We ran PET-OMat-S (machine-learned potential) on In5Al3N8 (P1) and found that its formation energy is -0.48 eV per atom. We ran r²SCAN on ordered Hf1.5Zr0.5N (#9) (remark: doubtful: it includes the strain energy of another functional's geometry) and found that its formation energy is -1.36 eV per atom. We ran LDA on Al2In3N6Sc (#157) and found that its formation energy is -0.96 eV per atom. When Rb3CoSi4 (Pmmn) is calculated with PBE, the formation energy is 0.06 eV per atom. We ran PBEsol on α-anhydrous cadmium sulfate (#31) and found that its formation energy is -1.44 eV per atom. In experiments on CdSO4 (Pmn21), the formation enthalpy is -933.5 kJ/mol (298 K). When As3BiGaIn3 (#38) is calculated with PW91 (remark: doubtful: it includes the strain energy of another functional's geometry), the formation energy is -0.13 eV per atom. We ran PET-OMat-S (machine-learned potential) on FeMg3S8 (#148) and found that its formation energy is -0.75 eV per atom. We ran LDA on WMo3N4 (P63mc) (remark: doubtful: it includes the strain energy of another functional's geometry) and found that its formation energy is -0.80 eV per atom.